According to r2SCAN meta-GGA, lithium titanosilicate [Pnma] has a shear modulus of 68 GPa and a Young's modulus of 169 GPa.